Computed values

1. non-crystalline In–Ga–Zn oxide with [In]:[Ga]:[Zn] = 10:1:1, O atom (bonded to 1 In and 2 Ga at 1.84 to 2.15 Å), defect-free, quenched sample 4: r2SCAN with semicore states (remark: such values missed their lab check; a learned potential made the glass) electric quadrupole coupling constant C_Q of the O-17 nucleus 5.23 MHz
2. Mo_Rh defect 4.3 Å beneath the Al/Rh-terminated (110) surface of RhAl: r2SCAN+rVV10 on rescaled rev-vdW-DF2 geometries (remark: the same calculation in rev-vdW-DF2 missed its lab check on pure metals) E_f(Mo_Rh) with respect to solid Mo and Rh 2.86 eV
3. HfO2/SiO2/Si(110), Si dangling bond (backed by three Si, a centre of the Pb family) near the interface, 0.8 Å into the Si from interface 1, the upper (110) face of Si against SiO2: HISS (remark: one site in one model; shallow levels aren't counted) energetically favored charge state with EF at the VBM of silicon 1 e, stable charge state with the Fermi level at the conduction band minimum of Si -1 e
4. non-crystalline In–Ga–Zn oxide with [In]:[Ga]:[Zn] = 1:1:4, O atom (bonded to 1 In and 3 Zn; 2.69 Å from the defect) at interstitial H (charge -1; as H on metal; nearest metals Zn at 1.7 Å, In at 1.9 Å, Zn at 2.5 Å, In at 2.9 Å and Zn at 3.2 Å): r2SCAN (remark: not checked against measurements; a learned potential made the glass; usually not the lowest form at this charge; without the cell's charged background, about 0.2 eV higher per unit of positive charge; with the core hole its sign may differ) initial-state O 1s core-level binding energy shift relative to the O average in the defect-free film 0.15 eV, initial-state O 1s core-level binding energy shift relative to the same atom in the defect-free structure 0.20 eV
5. hafnon (hafnium silicate), V_O–V_Si complex, charge -2: r2SCAN (remark: such values missed their lab check) O 1s ΔBE (initial state, defective minus perfect crystal, 2-atom average at 3.7 Å from the defect center) -0.33 eV, initial-state ΔBE(O 1s) vs. defect-free crystal (single atom at r = 4.1 Å from defect center) -0.67 eV, initial-state ΔBE(O 1s) vs. defect-free crystal (single atom at r = 4.5 Å from defect center) -1.05 eV, initial-state ΔBE(O 1s) vs. defect-free crystal (single atom at r = 5.5 Å from defect center) -1.04 eV
6. HfN(100) slab with Hf/N termination and a CH3O adsorbate layer, 1.03 nm² cell: r2SCAN+rVV10//rev-vdW-DF2 (remark: not checked against measurements; the surface itself rearranges; lies above a mixture of thinner and denser layers in rev-vdW-DF2; the program warned about an electronic state) mean energy of formation per adspecies at a surface density of 10.7 nm⁻², relative to CH4(g), H2O(g) and H2(g) -0.59 eV
7. tin-doped R3m InGaZnO4 with a dopant concentration of 3.1×10²¹ cm⁻³ (25% of the gallium sites), crystal with Ga and Zn in separate layers, periodic array of neutral dopants, at the undoped r2SCAN lattice, no spin-orbit coupling: HSE06 on r2SCAN geometries (remark: not checked against measurements) rigid-band EF − E_CBM of the pure host at equal electron concentration 2.006 eV, N(EF) of the undoped host with rigid bands filled to the same electron concentration 3.2e+21 per eV per cm³
8. InPb3Zr5 (P63/mcm, no. 193), r2SCAN structure: LAK + Boltzmann transport with a constant mean free path (remark: the same calculation in r2SCAN missed its lab check; so anisotropic that a polycrystal's value can lie far from the mean) apparent charge-carrier density from the modulus of the mean Hall constant at 295 K 1.78 ×10²² cm⁻³, μH/λ at 295 K (mean free path λ in nm) 1.42 cm2/V·s
9. diamond cubic silicon, Zn_Si–Zn_Si complex, charge -2, atom: Zn with 3 Si at 2.33 Å and 1 Zn at 2.88 Å, part of the defect: PBEsol ΔSCF on r2SCAN geometries (remark: such values missed their lab check, which had only other elements; one k-point can split like atoms by about 0.3 eV) Zn 2p binding energy minus that of zinc substituting for silicon in charge state -2 0.53 eV
10. hydroxylated wurtzite ZnO(0001), with 5.6 bridging OH per nm², after replacing 5.5 OH per nm² by Cl, 1.08 nm² cell: RPBE//r2SCAN+rVV10 (remark: the polar slab has an unscreened field) ΔV_vac relative to the unmodified surface, referenced to the bulk-like potential in the slab interior 2.98 eV
11. free pair of neutral molybdenum and platinum atoms, lowest electronic state found: scalar-relativistic r2SCAN highest occupied molecular orbital (HOMO) energy at r = 1.4 Å -3.16 eV, highest occupied molecular orbital (HOMO) energy at r = 1.5 Å -3.24 eV, highest occupied molecular orbital (HOMO) energy at r = 1.6 Å -3.28 eV, highest occupied molecular orbital (HOMO) energy at r = 1.8 Å -3.79 eV, highest occupied molecular orbital (HOMO) energy at r = 2 Å -4.20 eV, highest occupied molecular orbital (HOMO) energy at r = 2.2 Å -4.49 eV
12. the gas-phase dissociative ionization e⁻ + WF2(NH2) → WF(NH2) + F⁺ + 2 e⁻: PBE0-D3(BJ)//ωB97X-D3(BJ) (remark: not checked against measurements; a ground state's spin is unsure) thermochemical onset at 0 K 23.19 eV
13. a-HfO2 slab with 6.7 surface OH per nm², reaction Hf(NEtMe)4 → HfC12H32N4(H)* (in which the surface's O-H bond parts, with what it took from the surface in brackets; Hf(NEtMe)4 = tetrakis(ethylmethylamido)hafnium) at a full inhibitor layer of acetylacetone (enol) (bound by Hacac + OH* → C5H7O2* + H2O; 3.3 per nm²), 1.19 nm² cell: ωB97M-V//r2SCAN+rVV10 (remark: not checked against measurements; one patch of a glass that a learned potential made) ΔETS (vs. separated reactants) 0.46 eV, shift of the transition-state energy by the inhibitor, inhibited less uninhibited surface, each at its best site 2.11 eV
14. Si0.5Ge0.5(100)-(2×1), with one Cl on each dimer atom, etch step (*Ge)(*Si)SiCl2 + HCl(g) → (*Ge)SiCl3 + *SiH (HCl breaking the Si-Si back bond; once the site has reacted with 1 Cl2), 1.22 nm² cell: rev-vdW-DF2//r2SCAN+rVV10 (remark: not checked against measurements; includes the strain of a crowded layer; one random arrangement of the alloy) energy of adsorption before the reaction step (negative if bound) -0.16 eV, energy change from the separated reactants to the product -0.88 eV
15. water-solvated [MoOCl2(H2O)3] complex, distorted octahedral, singlet: B3LYP-D4/C-PCM with no outer waters O–H bond length for the most positively charged H 0.973 Å, zero-point energy (ZPE) 209.0 kJ/mol, coordination number of the Mo center 6
16. non-crystalline In–Ga–Zn oxide with [In]:[Ga]:[Zn] = 5:1:3, O atom (bonded to 2 In and 2 Zn at 1.98 to 2.17 Å) (the lower in coupling of 2 such), defect-free, quenched sample 1: r2SCAN (remark: such values missed their lab check; a learned potential made the glass) electric quadrupole coupling constant C_Q of the O-17 nucleus -2.63 MHz, quadrupolar asymmetry 0.67